DFT results

| compound | symmetry | functional | result |
|---|---|---|---|
| CuYLa₂O₅ | C2/m | r2SCAN meta-GGA | calculated density 5.60 g/cm³; energy above the convex hull of competing phases 92 meV/atom; cohesive energy per atom 6.47 eV per atom |
| BiNbSb2Te6 | P31m | r²SCAN+rVV10 | calculated density 6.96 g/cm³; energy above the convex hull of competing phases 135 meV/atom; cohesive energy per atom 3.15 eV per atom; DOS at EF 0.36 per eV per atom |
| VTiN₂ | P2/c | r2SCAN meta-GGA | calculated density 5.70 g/cm³; energy above the convex hull of competing phases 52 meV/atom; cohesive energy per atom 6.33 eV per atom; DOS at EF 0.26 per eV per atom |
| FeKO₂ | R3 | r2SCAN meta-GGA | calculated density 2.92 g/cm³; energy above the convex hull of competing phases 94 meV/atom; cohesive energy per atom 4.51 eV per atom |
| LaSbTe3 | Cmcm | r²SCAN+rVV10 | calculated density 6.41 g/cm³; energy above the convex hull of competing phases 71 meV/atom; cohesive energy per atom 3.86 eV per atom |
| Mg2Ti(CN2)N2 | C2/m | r²SCAN+rVV10 | calculated density 3.27 g/cm³; energy above the convex hull of competing phases 247 meV/atom; cohesive energy per atom 5.40 eV per atom |
| Cu₅BO₃Se | P1 | r²SCAN+rVV10 | calculated density 5.71 g/cm³; energy above the convex hull of competing phases 103 meV/atom; cohesive energy per atom 4.67 eV per atom; DOS at EF 0.17 per eV per atom |
| Ti₃AlS₆ | P1̄ | r2SCAN meta-GGA | calculated density 3.36 g/cm³; energy above the convex hull of competing phases 59 meV/atom; cohesive energy per atom 5.02 eV per atom |
| Ga₃Ge₂ | P222₁ | r2SCAN meta-GGA | calculated density 5.51 g/cm³; energy above the convex hull of competing phases 46 meV/atom; cohesive energy per atom 3.21 eV per atom; DOS at EF 0.22 per eV per atom |
| Al₃HfSi | Cmcm | r2SCAN meta-GGA | calculated density 5.44 g/cm³; energy above the convex hull of competing phases 59 meV/atom; cohesive energy per atom 4.65 eV per atom; DOS at EF 0.27 per eV per atom |
| ordered Sn₀.₅Ge₀.₅O₂ | P2₁/c | r²SCAN+rVV10 | calculated density 6.69 g/cm³; energy above the convex hull of competing phases 34 meV/atom; cohesive energy per atom 5.05 eV per atom |
| Al₂CoSi | Cmcm | r2SCAN meta-GGA | calculated density 4.13 g/cm³; energy above the convex hull of competing phases 81 meV/atom; cohesive energy per atom 4.42 eV per atom; DOS at EF 0.41 per eV per atom |
| ordered Mg₀.₆Zn₀.₄O | I4/mmm | r2SCAN meta-GGA | calculated density 3.89 g/cm³; energy above the convex hull of competing phases 224 meV/atom; cohesive energy per atom 4.44 eV per atom |
| Cu₃O₄ | P2₁/c | r2SCAN meta-GGA | calculated density 5.96 g/cm³; cohesive energy per atom 3.96 eV per atom; DOS at EF 0.346 per eV per atom |
| Tc₃ScCu₃SmO₁₂ | R3̄ | r²SCAN+U+rVV10 | calculated density 6.75 g/cm³ |
| GaGeBi2 | P-3m1 | r²SCAN+rVV10 | calculated density 7.69 g/cm³; cohesive energy per atom 2.99 eV per atom; DOS at EF 0.119 per eV per atom |
| VTi₂Li₂N₅ | C2/c | r2SCAN meta-GGA | calculated density 3.56 g/cm³; energy above the convex hull of competing phases 19 meV/atom; cohesive energy per atom 5.47 eV per atom |
| Ga₂CuMn₄Hf₂C₃ | Cmcm | r2SCAN meta-GGA | calculated density 9.23 g/cm³; energy above the convex hull of competing phases 96 meV/atom; cohesive energy per atom 5.22 eV per atom; DOS at EF 0.47 per eV per atom |
| GeTa2Te6 | C2/m | r²SCAN+rVV10 | calculated density 8.19 g/cm³; energy above the convex hull of competing phases 28 meV/atom; cohesive energy per atom 4.28 eV per atom; DOS at EF 0.36 per eV per atom |
| LaYMo2N6 | C2/c | r2SCAN meta-GGA | calculated density 5.49 g/cm³; energy above the convex hull of competing phases -46 meV/atom; cohesive energy per atom 5.96 eV per atom |
| GeMoO₄ | P2₁/c | r2SCAN meta-GGA | calculated density 6.27 g/cm³; energy above the convex hull of competing phases 62 meV/atom; cohesive energy per atom 5.38 eV per atom; DOS at EF 0.12 per eV per atom |
| Be₈Cu₃Co₅ | Pm3̄m | DFT (PBEsol) | calculated density 6.63 g/cm³; energy above the convex hull of competing phases 16 meV/atom; DOS at EF 0.29 per eV per atom |
| In2SiSe5 | Pc | r²SCAN+rVV10 | calculated density 4.83 g/cm³; energy above the convex hull of competing phases 8 meV/atom; cohesive energy per atom 3.55 eV per atom |
| Mo2AlC MAX phase | P63/mmc | r2SCAN meta-GGA | calculated density 7.26 g/cm³; energy above the convex hull of competing phases 65 meV/atom; cohesive energy per atom 5.79 eV per atom; DOS at EF 0.43 per eV per atom |